RhPt3Ga [Cmcm] / DFT-r2SCAN / reflectance at 450 nm 61 % / reflectance at 550 nm 66 % / reflectance at 633 nm 67 % / reflectance at 650 nm 67 %
Fe4Co3 [R-3m] / DFT-r2SCAN / interband contribution to ε2 at 3 eV 16 / interband contribution to ε2 at 5 eV 5.6